Calculated properties

According to LDA, magnesium nickel phosphide (MgNi₄P₂) (R3̄m) has a mean density of states in a window of roughly ±0.2 eV centred on EF of 0.565 states/eV per atom. According to PBEsol, a (110)-oriented surface of YPdAuIn intermetallic (F4̄3m) (7.2 Å film) has a mean density of states in a window of roughly ±0.2 eV centred on EF of 0.454 states/eV per atom. At the r2SCAN+SOC level, magnesium platinum silicide (Mg₄PtSi₂) (R3̄m) shows a mean density of states in a window of roughly ±0.2 eV centred on EF of 0.363 states/eV per atom. According to r2SCAN+SOC, Ir₂ZnGa intermetallic (P4/mmm) has a mean density of states in a window of roughly ±0.2 eV centred on EF of 0.232 states/eV per atom and a ⟨vF⟩ of 9.060 10⁵ m/s. According to vdW-DF2, a (100)-oriented surface of titanium vanadium silicide (Ti₂VSi₂) (P4/mbm) (6.4 Å film) has a mean density of states in a window of roughly ±0.2 eV centred on EF of 1.149 states/eV per atom, a spin polarization near the Fermi level of -1.98 % and a maximum atom-resolved spin moment of 0.678 μ_B. At the HISS level, a (0001) thin film of Ir₂In₃ intermetallic (about 11 Å thick) shows a mean density of states in a window of roughly ±0.2 eV centred on EF of 0.433 states/eV per atom. According to r2SCAN, a (001)-oriented surface of PtAu intermetallic (P4/nmm) (8.1 Å film) has a mean density of states in a window of roughly ±0.2 eV centred on EF of 1.053 states/eV per atom. According to r2SCAN, a (101̄1) thin film of aluminum phosphide (AlP₃) (about 10 Å thick, with Ge for the outermost Al) has a mean density of states in a window of roughly ±0.2 eV centred on EF of 0.295 states/eV per atom.